Simulation summary

The reaction nPrCOOH → C4H7O* + O* + H* (in which further bonds part too; nPrCOOH = butanoic acid) on bare W(110) (1.13 nm² cell) was studied in rev-vdW-DF2//r²SCAN+rVV10 (remark: r2SCAN+rVV10 missed its lab check on barriers), where its energy of the transition state with respect to the separated reactants equals -1.33 eV. Within HSE06-D3(BJ)//r²SCAN+rVV10, the reaction [C5H7O2]* + WCl5 → Cl* + [C5H7O2]WCl4 at a full inhibitor layer of acetylacetone (enol) (bound by Hacac + OH* → C5H7O2* + H2O; 3.6 per nm²) on non-crystalline Al<sub>2</sub>O<sub>3</sub> with 7.2 surface OH groups per square nanometer (1.11 nm² surface unit cell) (remark: not checked against measurements; from a constrained structure, not a true saddle; one patch of a glass that a learned potential made; the slab has a lower form; the true top may be higher) is found to have an energy of the transition state with respect to the separated reactants of 2.47 eV and a ΔE‡ (from the adsorbed state) of 3.21 eV. Within ωB97M-V//r²SCAN+rVV10, the reaction O-H* + Hf(MeCp)2Me2 → O-Hf(MeCp)2Me* + CH4 (Hf(MeCp)2Me2 = dimethylbis(methylcyclopentadienyl)hafnium) at a full inhibitor layer of bis(dimethylamino)dimethylsilane (bound by SiMe2(NMe2)2 + H* → SiC4H12N* + C2H7N; 2.1 per nm²) on non-crystalline SiO<sub>2</sub> with 4.1 surface OH groups per square nanometer (1.45 nm² surface unit cell) (remark: not checked against measurements; one patch of a glass that a learned potential made; the slab has a lower form) is found to have an energy of the transition state with respect to the separated reactants of 0.49 eV, a ΔE‡ (from the adsorbed state) of 1.50 eV, a shift of the transition-state energy by the inhibitor, inhibited less uninhibited surface, each at its best site of 0.95 eV, a reaction energy before product desorption, relative to the separated reactants of -1.29 eV and a reaction energy from the separated reactants to the separated products of -1.39 eV. Within HSE06-D3(BJ)//r²SCAN+rVV10, the reaction O-[C4H12NSi]* + HfCp(OMe)3 → O-Hf(C5H5)(OMe)2* + [C4H12NSi]OMe (HfCp(OMe)3 = (cyclopentadienyl)trimethoxohafnium) at a full inhibitor layer of bis(dimethylamino)dimethylsilane (bound by SiMe2(NMe2)2 + H* → SiC4H12N* + C2H7N; 1.7 per nm²), less one molecule per cell, on non-crystalline HfO<sub>2</sub> with 6.7 surface OH groups per square nanometer (1.19 nm² surface unit cell) (remark: not checked against measurements; one patch of a glass that a learned potential made) is found to have an energy of the transition state with respect to the separated reactants of 0.03 eV, a ΔE‡ (from the adsorbed state) of 2.04 eV, a reaction energy before product desorption, relative to the separated reactants of -0.27 eV and a reaction energy from the separated reactants to the separated products of 0.73 eV. Within optB88-vdW//r²SCAN+rVV10, the reaction [C8H17S]* + HfCp(NMe2)3 → NMe2* + [C8H17S]Hf(C5H5)(NMe2)2 (HfCp(NMe2)3 = (cyclopentadienyl)tris(dimethylamido)hafnium) at a full inhibitor layer of 1-octanethiol (bound by OctSH → C8H17S* + ½ H2; 6.1 per nm²), less one molecule per cell, on clean (111) facet of Cu (1.48 nm² surface unit cell) (remark: not checked against measurements; a lower path may exist; from a constrained structure, not a true saddle) is found to have an energy of the transition state with respect to the separated reactants of 5.77 eV and a ΔE‡ (from the adsorbed state) of 6.58 eV. The reaction [C4H9S]* + Ru(EtCp)2 → EtCp* + [C4H9S]Ru(EtCp) (Ru(EtCp)2 = bis(ethylcyclopentadienyl)ruthenium) at a full inhibitor layer of butanethiol (bound by BuSH + OH* → C4H9S* + H2O; 3.1 per nm²), less one molecule per cell, on non-crystalline Ta<sub>2</sub>O<sub>5</sub> with 4.7 surface OH groups per square nanometer (1.27 nm² surface unit cell) was studied in optB88-vdW//r²SCAN+rVV10 (remark: not checked against measurements; from a constrained structure, not a true saddle; one patch of a glass that a learned potential made; the products lie above the transition state; the slab has a lower form), where its energy of the transition state with respect to the separated reactants equals 0.61 eV. The reaction Si-H* + Ru(cymene)(chd) → Si-Ru(cymene)(chd·H)* (Ru(cymene)(chd) = (1,3-cyclohexadiene)(p-cymene)ruthenium) on Si(100)-(2×1):H with one H per dimer atom (1.18 nm² surface unit cell) was studied in r²SCAN+rVV10 (remark: this method missed its lab check on barriers; a lower path may exist; the saddle covers only part of the step), where its energy of the transition state with respect to the separated reactants equals 0.73 eV. The reaction HfCl4 → HfCl3* + Cl* at a full inhibitor layer of benzaldehyde (bound by benzaldehyde → C7H5O* + ½ H2; 2.5 per nm²) on clean (0001) facet of Ru (1.57 nm² surface unit cell) was studied in r²SCAN+rVV10 (remark: not checked against measurements; the inhibitors move aside, over an unknown barrier), where its energy of the transition state with respect to the separated reactants equals 0.04 eV, its ΔE‡ (from the adsorbed state) equals 1.35 eV, its shift of the transition-state energy by the inhibitor, inhibited less uninhibited surface, each at its best site equals 2.86 eV and its reaction energy before product desorption, relative to the separated reactants equals -0.81 eV. Within r²SCAN on r²SCAN+rVV10 geometries, the reaction Si-F + H2 → Si-H + HF of one molecule with one Si-F bond in FSG (SiOF) with 7 at.% F (modeled as Si<sub>36</sub>F<sub>8</sub>O<sub>68</sub>) (F bound to 1 Si is displaced from Si with 1 F and 3 O ligands, at a single representative 1.59 Å bond) (remark: barely checked against measurements; the glass is a bond-switching model; probably about 0.2 eV too low, to judge by coupled cluster on molecules) is found to have a transition-state energy relative to the gas-phase molecule and pristine glass of 2.66 eV and an activation energy E<sub>a</sub> from the lowest-energy pre-reaction state at the bond of 2.67 eV. Within r²SCAN on r²SCAN+rVV10 geometries, the reaction P-O + H2O → P-OH + H-O of one molecule with one P-O bond in amorphous phosphosilicate with a 1:8 phosphorus-to-silicon atom ratio (represented by Si<sub>32</sub>P<sub>4</sub>O<sub>74</sub>) (single representative site, bond length 1.57 Å, bond angle 132° at the leaving O, nearest neighbors 4 O for the attacked P and 1 P and 1 Si for the leaving O) (remark: barely checked against measurements; the glass is a bond-switching model; probably about 0.2 eV too low, to judge by coupled cluster on molecules; the highest of 2 saddles; the H passes by way of another atom; a higher saddle may lie on the way) is found to have a transition-state energy relative to the gas-phase molecule and pristine glass of 1.67 eV and an activation energy E<sub>a</sub> from the lowest-energy pre-reaction state at the bond of 2.15 eV. Within rev-vdW-DF2//r²SCAN+rVV10, the reaction [C4H7O]* + HfCl4 → Cl* + [C4H7O]HfCl3* at a full inhibitor layer of butanal (bound by butanal → C4H7O* + ½ H2; 6.1 per nm²) on clean (0001) facet of Co (1.47 nm² surface unit cell) (remark: not checked against measurements; a higher saddle may lie on the way; the top may be a constrained point on the way into the layer) is found to have an energy of the transition state with respect to the separated reactants of 2.69 eV. The reaction O-H* + Zr(NMe2)4 → O-Zr(NMe2)3* + HNMe2 (Zr(NMe2)4 = tetrakis(dimethylamido)zirconium) at a full inhibitor layer of bis(dimethylamino)dimethylsilane (bound by SiMe2(NMe2)2 + H* → SiC4H12N* + C2H7N; 2.3 per nm²), less one molecule per cell, on hydroxylated m-ZrO<sub>2</sub>(-111) with 4.5 bridging OH/nm² (1.33 nm² surface unit cell) was studied in optB88-vdW//r²SCAN+rVV10 (remark: not checked against measurements), where its energy of the transition state with respect to the separated reactants equals -1.55 eV, its ΔE‡ (from the adsorbed state) equals 0.51 eV, its shift of the transition-state energy by the inhibitor, inhibited less uninhibited surface, each at its best site equals 0.79 eV, its reaction energy before product desorption, relative to the separated reactants equals -2.17 eV and its reaction energy from the separated reactants to the separated products equals -2.46 eV. Within r²SCAN+rVV10, the reaction O-H* + Hf(NMe2)4 → O-Hf(NMe2)3* + HNMe2 (Hf(NMe2)4 = tetrakis(dimethylamido)hafnium) at a full inhibitor layer of trimethoxy(propyl)silane (bound by Si(nPr)(OMe)3 + H* → SiC5H13O2* + CH4O; 2.0 per nm²), less one molecule per cell, on model native oxide of W: a-WO<sub>3</sub>, 4.1 OH nm⁻² (1.46 nm² surface unit cell) (remark: not checked against measurements; from a constrained structure, not a true saddle; one patch of a glass that a learned potential made) is found to have an energy of the transition state with respect to the separated reactants of -0.71 eV, a ΔE‡ (from the adsorbed state) of 0.37 eV and a shift of the transition-state energy by the inhibitor, inhibited less uninhibited surface, each at its best site of 0.69 eV. The reaction Mo(cht)(CO)3 → Mo(cht)(CO)2* + CO* (Mo(cht)(CO)3 = tricarbonyl(cycloheptatriene)molybdenum) at a full inhibitor layer of bis(dimethylamino)dimethylsilane (bound by SiMe2(NMe2)2 → SiC6H17N2* + ½ H2; 2.0 per nm²) on clean (110) facet of Mo (1.54 nm² surface unit cell) was studied in optB88-vdW//r²SCAN+rVV10 (remark: not checked against measurements; the inhibitors move aside, over an unknown barrier; the top may be a constrained point on the way into the layer), where its energy of the transition state with respect to the separated reactants equals 0.23 eV and its shift of the transition-state energy by the inhibitor, inhibited less uninhibited surface, each at its best site equals 4.87 eV. Within rev-vdW-DF2//r²SCAN+rVV10, the reaction Mo(NMe2)4 → C8H23MoN4* + H* (by C-H scission; Mo(NMe2)4 = tetrakis(dimethylamido)molybdenum) on bare Pt(111) (1.07 nm² cell) (remark: r2SCAN+rVV10 missed its lab check on barriers; its electronic state is in doubt) is found to have an energy of the transition state with respect to the separated reactants of -2.71 eV. Within HSE06-D3(BJ)//r²SCAN+rVV10, the reaction N-H* + Hf(NMe2)4 → N-Hf(NMe2)3* + HNMe2 (Hf(NMe2)4 = tetrakis(dimethylamido)hafnium) at a full inhibitor layer of acetic acid (bound by AcOH + NH2* → C2H3O2* + NH3; 4.3 per nm²), less one molecule per cell, on amorphous Si3N4 with 4.3 NH2 and 4.3 NH per nm² (1.16 nm² cell) (remark: not checked against measurements; its edge-sharing tetrahedra may be unusually reactive; one patch of a glass that a learned potential made; the slab has a lower form) is found to have an energy of the transition state with respect to the separated reactants of 0.23 eV, a ΔE‡ (from the adsorbed state) of 1.30 eV, a shift of the transition-state energy by the inhibitor, inhibited less uninhibited surface, each at its best site of 1.16 eV, a reaction energy before product desorption, relative to the separated reactants of -0.92 eV and a reaction energy from the separated reactants to the separated products of -0.92 eV.